- one N atom replacing one O atom in a-InGaZnO4, O site with Zn–O = 1.96 Å and In–O = 2.03, 2.08 Å before defect formation: HSE06 (relaxed in HSE06) (remark: a learned potential made the glass; not checked against measurements, and a related check on crystals missed; one site in one model) effective electron–electron correlation energy U 1.25 eV